First-principles data

* V_O defect in the interface region of a-SiO2 on a-InGaZnO4, interface model 2, 4.4 Å into the amorphous InGaZnO4 from interface 2, at a site bonded to 1 Ga + 1 In + 1 Zn: hybrid DFT (HSE06) (remark: one site in one model; one charge is only metastable; the defect moves or rebonds away from this site; a nearby site is lower; a lower state of another sort isn't counted; not converged with the cell's size; a lower structure may be missing; this method missed its lab check) Fermi level above the amorphous InGaZnO4 VBM at which charge states +2 and +1 have equal formation energy 4.13 eV, E_c − E(+2/+1), amorphous InGaZnO4 -1.51 eV, Fermi level above the amorphous SiO2 VBM at which charge states +2 and +1 have equal formation energy 4.88 eV, E_c − E(+2/+1), amorphous SiO2 2.60 eV